According to r²SCAN, AuCu3-type UIr₃ has a lowest antisite pair formation energy of 4.61 eV.
According to r2SCAN+rVV10, tetragonal dihafnium nitride (2 1 1) (space group #136) has an E_surf of 2.7 J m⁻².